First-principles data

With r2SCAN+D3(BJ), we obtain for a neutral Ta vacancy in HfTa2SnSe8 (space group P2/m) (36-atom cell, from the pure elements) an E_f of 3.95 eV.
With r2SCAN meta-GGA, we obtain for the neutral Na vacancy in NaCaCoH6 (space group F-43m) (supercell size: 36 atoms, reference: pure elements) an E_f of 3.76 eV.
Calculations on the neutral Ag vacancy (site 2 of 5) in Ag5CuSn2 (space group Fmm2) (supercell size: 32 atoms, reference: pure elements) with AM05 (remark: doubtful: it includes the strain energy of another functional's geometry) yield an E_f of 0.69 eV.
With HSE06 hybrid DFT, we obtain for a neutral Al vacancy (site 1 of 3) in TiRh6Al5 (space group Cmmm) (36-atom cell, from the pure elements) (remark: doubtful: it includes the strain energy of another functional's geometry) an E_f of 2.13 eV.
Calculations on the neutral Cd vacancy in CdSnSiO5 (space group C2/c) (supercell size: 48 atoms, reference: pure elements) with PET-OMat-S (machine-learned potential) yield an E_f of 4.92 eV.
Calculations on the neutral Zn vacancy in Sc2ZrZn (space group P4/mmm) (supercell size: 32 atoms, reference: pure elements) with DFT-LDA (remark: doubtful: it includes the strain energy of another functional's geometry) yield an E_f of 1.74 eV.
Calculations on the neutral Pt vacancy in Hf2PtS6 (space group P-3m1) (supercell size: 36 atoms, reference: pure elements) with r2SCAN+D3(BJ) yield an E_f of 4.17 eV.
With HSE06 hybrid DFT, we obtain for a neutral Cd vacancy (site 2 of 2) in Cd2HgZn2S5 (space group Cm) (30-atom cell, from the pure elements) (remark: doubtful: it includes the strain energy of another functional's geometry) an E_f of 5.03 eV.
Calculations on a neutral Cl interstitial in AlSCl (space group P21/m) (48-atom cell, from the pure elements) with OFR2 (remark: doubtful: it includes the strain energy of another functional's geometry) yield an E_f of 1.26 eV.
Calculations on a neutral O interstitial in Hf4O (space group Pm-3m) (supercell of 40 atoms, under hafnium-rich conditions) with DFT (PBEsol) yield an E_f of 0.45 eV.
With DFT (PBEsol), we obtain for a neutral Ni vacancy (site 1 of 5) in Fe3PtNi8 (space group P2/m) (24-atom cell, from the pure elements) an E_f of 1.93 eV.
Calculations on a neutral Se-on-S antisite (site 2 of 2) in Pb4S3Se (space group R-3m) (32-atom cell, from the pure elements) with HSE06 hybrid DFT (remark: doubtful: it includes the strain energy of another functional's geometry) yield an E_f of -0.04 eV.